Simulation summary

- Mn2MoF7 in P1: the learned potential PET-OMATPES, at its own relaxed structure and not DFT's MLIP-relaxed volume 15.14 Å3/atom, ML-potential energy of formation for structures optimised with the same potential -2.714 eV atom⁻¹, ML-potential decomposition energy (negative if stable, all structures relaxed with the same potential) 78 meV per atom